DFT results

crystal & symmetry & case & functional & result \\
\hline
Na$_{2}$ZnPbSn$_{4}$ & Cc & - & r²SCAN & rigidity modulus 19 GPa; Young's modulus E 48 GPa \\
VO$_{2}$Cl (vanadium dioxide chloride) & Pnma & (100) surface & r2SCAN+rVV10 & ionization potential 8.45 eV \\